Calculated properties

Task: estimate the r2SCAN+rVV10 result for the strontium scandium bismuth phosphide Sr$_2$Sc$_2$Bi$_2$P in I4/mmm.
Answer: interband ε2 (0.5 eV) 13, interband ε2 (0.75 eV) 5.8, interband ε2 (1 eV) 5.8, interband ε2 (1.25 eV) 7.7, interband ε2 (1.5 eV) 8.4 and interband ε2 (2 eV) 11

Task: estimate the DFT-r2SCAN result for intermetallic RhPt$_3$ in P4/mmm.
Answer: interband ε2 (3 eV) 12 and interband ε2 (5 eV) 4.4

Task: estimate the r2SCAN+rVV10 result for La$_8$GeTe$_4$S$_3$ in R-3m.
Answer: interband ε2 (3 eV) 6.3 and interband ε2 (5 eV) 8.1

Task: estimate the DFT-r2SCAN result for the yttrium ruthenium tin boride Y$_2$Ru$_5$SnB$_2$ in P4/mbm.
Answer: interband ε2 (0.5 eV) 67, interband ε2 (0.75 eV) 50, interband ε2 (1 eV) 27, interband ε2 (1.25 eV) 20, interband ε2 (1.5 eV) 17 and interband ε2 (2 eV) 13

Q: What does DFT-r2SCAN give for intermetallic CuAgAu$_6$ in P4/mmm?
A: The interband ε2 (3 eV) is 7.9 and the interband ε2 (5 eV) is 4.4.

Q: What does DFT-r2SCAN give for intermetallic Cr$_3$Ga in Pm-3n?
A: The interband ε2 (3 eV) is 18 and the interband ε2 (5 eV) is 11.

Q: What does DFT-r2SCAN give for the silver gold antimonide Ag$_3$Au$_{12}$Sb in P4/mmm?
A: The interband ε2 (3 eV) is 8.5 and the interband ε2 (5 eV) is 4.8.

Task: estimate the DFT-r2SCAN result for intermetallic NbCuAl in I4mm.
Answer: interband ε2 (0.5 eV) 20, interband ε2 (0.75 eV) 29, interband ε2 (1 eV) 37, interband ε2 (1.25 eV) 35, interband ε2 (1.5 eV) 29 and interband ε2 (2 eV) 19

Q: What does DFT-r2SCAN give for the palladium silicide Pd$_3$Si in C2/m?
A: The interband ε2 (0.5 eV) is 71, the interband ε2 (0.75 eV) is 58, the interband ε2 (1 eV) is 48, the interband ε2 (1.25 eV) is 40, the interband ε2 (1.5 eV) is 32 and the interband ε2 (2 eV) is 25.

Q: What does DFT-r2SCAN give for intermetallic MoPt$_6$Zn in P4/mmm?
A: The interband ε2 (0.5 eV) is 65, the interband ε2 (0.75 eV) is 69, the interband ε2 (1 eV) is 59, the interband ε2 (1.25 eV) is 55, the interband ε2 (1.5 eV) is 47 and the interband ε2 (2 eV) is 47.

Task: estimate the DFT-r2SCAN result for Pd3CuAu in C2/c.
Answer: interband ε2 (0.5 eV) 67, interband ε2 (0.75 eV) 52, interband ε2 (1 eV) 52, interband ε2 (1.25 eV) 35, interband ε2 (1.5 eV) 26 and interband ε2 (2 eV) 17

Task: estimate the DFT-r2SCAN result for intermetallic Ta$_4$Cr in I4/m.
Answer: interband ε2 (3 eV) 21 and interband ε2 (5 eV) 13

Q: What does r2SCAN+rVV10 give for the magnesium antimonide MgSb$_3$ in Pmm2?
A: The interband ε2 (3 eV) is 16 and the interband ε2 (5 eV) is 8.9.

Q: What does DFT-r2SCAN give for intermetallic LuCuSn in P6$_3$mc?
A: The interband ε2 (0.5 eV) is 2.7, the interband ε2 (0.75 eV) is 1.3, the interband ε2 (1 eV) is 14, the interband ε2 (1.25 eV) is 17, the interband ε2 (1.5 eV) is 13 and the interband ε2 (2 eV) is 37.

Task: estimate the DFT-r2SCAN result for intermetallic SrMg$_9$Ag$_2$ in I4$_1$/amd.
Answer: interband ε2 (3 eV) 5.3 and interband ε2 (5 eV) 1.3

Q: What does DFT-r2SCAN give for intermetallic Mg$_8$AuGa$_2$ in Immm?
A: The interband ε2 (3 eV) is 12 and the interband ε2 (5 eV) is 1.9.